W2CrPdN [No. 123] was studied in LDA, where its electronic density of states near the Fermi level (within about 0.4 eV) equals 0.924 states/eV per atom. Within PBEsol, Sr2CuS3 [No. 71] is found to have an electronic density of states near the Fermi level (within about 0.4 eV) of 0.129 states/eV per atom. A neutral V-on-Si antisite (next to 2 Hf, 2 Si and 4 Ti) in HfTi2VSi8 [P1] (36-atom cell) was studied in r2SCAN+SOC, where its electronic density of states near the Fermi level (within about 0.4 eV) equals 0.381 states/eV per atom. A Mn substitutional on Fe (next to 4 B, 5 Co and 6 Fe) in Fe5Co3B4 [No. 38] (1 out of 15) was studied in N12, where its electronic density of states near the Fermi level (within about 0.4 eV) equals 0.924 states/eV per atom, its DOS spin polarization near E_F equals -21.95 %, its total spin moment m_s of the cell equals 31.62 μB and its max. atomic spin moment m_s equals 1.761 μB. Within LAK, a neutral Pt-on-In antisite in Pt4InP [P4/mmm] (24-atom cell) is found to have an electronic density of states near the Fermi level (within about 0.4 eV) of 0.397 states/eV per atom. MoNi9Ga2 [No. 123] was studied in r2SCAN+SOC, where its electronic density of states near the Fermi level (within about 0.4 eV) equals 0.682 states/eV per atom. Within PBEsol, a neutral O interstitial in PtPd14Cu [Amm2] (48-atom cell) is found to have an electronic density of states near the Fermi level (within about 0.4 eV) of 1.564 states/eV per atom. Within PBEsol, the neutral O vacancy (4-fold site) in MgIn2VO6 [No. 146] (supercell size: 40 atoms) is found to have an electronic density of states near the Fermi level (within about 0.4 eV) of 0.313 states/eV per atom, a DOS spin polarization near E_F of 95.78 %, a total spin moment m_s of the cell of 4 μB and a max. atomic spin moment m_s of 0.916 μB.